{"formula": "melt-quenched amorphous InGaZnO4 (quench rate 270 K/ps)", "case": "In atom (bonded to 6 O; 2.92 Å from the defect) at an O vacancy holding two H (charge 0; as two H on metals; the missing O was bonded to 2 In and 1 Ga; nearest metals Ga at 1.8 Å, In at 2.3 Å, Zn at 2.8 Å, In at 2.9 Å and Zn at 3.5 Å)", "xc": "LAK on r2SCAN geometries", "remark": "such values missed their lab check, which had only other elements; a learned potential made the glass; includes a lasting rearrangement of the glass", "nuclear quadrupole interaction constant C_Q(¹¹⁵In) [MHz]": -149}